{"formula": "Mn2CoRhZn4", "sg": "No. 123", "case": "2:2 superlattice", "xc": "DFT (r2SCAN)", "formation energy [eV/atom]": -0.23}
{"formula": "FePd2Ag", "sg": "No. 123", "xc": "MACE-MPA-0 (machine-learned potential)", "formation energy [eV/atom]": -0.07}
{"formula": "BaLiAgGa", "sg": "No. 10", "case": "1:1 superlattice", "xc": "DFT-PBEsol", "formation energy [eV/atom]": -0.25}
{"formula": "KGaOTe", "sg": "No. 25", "xc": "PBEsol+D3(BJ)", "formation energy [eV/atom]": -1.04}
{"formula": "LaYAu2O4", "sg": "No. 164", "case": "1:1 superlattice", "xc": "DFT (LDA)", "remark": "doubtful: it includes the strain energy of another functional's geometry", "formation energy [eV/atom]": -2.36}
{"formula": "Cs2LaReN4", "sg": "No. 82", "xc": "DFT-PBEsol", "formation energy [eV/atom]": -0.68}
{"formula": "TiWMn", "sg": "No. 107", "xc": "optB86b-vdW", "formation energy [eV/atom]": -0.19}
{"formula": "BaAu2AlGa", "sg": "Pmm2", "case": "1 + 1 superlattice", "xc": "rSCAN", "formation energy [eV/atom]": -0.62}
{"formula": "Rb2SrCaAs2", "sg": "P-4m2", "xc": "DFT (r2SCAN)", "formation energy [eV/atom]": -1.00}
{"formula": "BaMg2AuCd", "sg": "No. 107", "xc": "SevenNet-0 (machine-learned potential)", "remark": "doubtful: it relaxed to a cell whose proportions differ from the given one's by over 8%", "formation energy [eV/atom]": -0.42}
{"formula": "In4HgSeS2", "sg": "No. 10", "xc": "PET-MAD-S 1.6 (machine-learned potential)", "formation energy [eV/atom]": -0.42}
{"formula": "HfLi2Ag2Hg", "sg": "Cm", "xc": "DFT (r2SCAN)", "formation energy [eV/atom]": -0.01}